Calculations on an O atom (bonded to 1 In and 2 Ga; 3.44 Å from the defect) at an O vacancy holding one H (charge -1; as H on metal; the missing O was bonded to 1 In, 2 Ga and 1 Zn; nearest metals Zn at 1.8 Å, Ga at 2.2 Å, Ga at 2.4 Å, In at 2.5 Å and Ga at 2.9 Å) in amorphous InGaZnO4 (a-InGaZnO4) with DFT (r2SCAN) (remark: such values missed their lab check; a learned potential made the glass; it may ionize in a larger cell; metals trap two of the electrons, and in HSE06 such forms are almost never as stable as charge +1; includes a lasting rearrangement of the glass) yield a quadrupole coupling C_Q of ¹⁷O of 3.33 MHz and a field-gradient asymmetry η of 0.66.